Simulation summary

GaN (P63mc), Zn on Ga's site at the threading screw (c-type) dislocation, Burgers vector [0001], line along [0001], lowest core structure found, one defect per 10.4 Å of line by r²SCAN (remark: this method missed its lab check in Si) -> binding energy to the dislocation (positive = attractive) at a Fermi level 1.02 eV above the VBM 1.39 eV, binding energy to the dislocation (positive = attractive) at a Fermi level 2.25 eV above the VBM 0.70 eV
anatase TiO2 (I41/amd) doped with Si on 1.56% of the Ti sites (4.6×10²⁰ cm⁻³), neutral dopants in a periodic supercell, undoped r2SCAN lattice parameters, without SOC by r²SCAN (remark: not checked against measurements) -> calculated energy gap of the pure host crystal 2.548 eV
SiH3Cl* → SiH2Cl* + H* on Ru/Si-terminated CsCl-type RuSi(110) with 14.4 Si/nm² preadsorbed, simulation cell of 0.97 nm² in the surface plane by harmonic transition-state theory on optB88-vdW//rev-vdW-DF2 (remark: the same calculation in rev-vdW-DF2 missed its lab check on clean surfaces' barriers) -> log10 of the forward rate constant in s⁻¹ at 200 °C 3.5, log10 of the forward rate constant in s⁻¹ at 300 °C 4.9, log10 of the forward rate constant in s⁻¹ at 400 °C 5.9, log₁₀ of the surface reaction probability per collision from the gas phase at 300 °C -7.0
elemental silicon-I, (Ga(Si)–Au(Si)) defect complex, charge -1, spin 1/2, about Cs symmetry, nucleus: Si with 3 Si at 2.34 to 2.37 Å and 1 Ga at 2.39 Å, 4.49 Å from the atom with the most spin, mean of 2 alike by DD-PBE0 on HSE06 geometries -> site spin magnetisation (Voronoi-cell integration) 0.020 electrons